Computed values

Crystal  Space group  System  Theory  Electron effective mass [electron masses]
GeSi2N4  Cc  -0.5% uniaxial strain along [010]  GFN1-xTB (tight binding)  0.71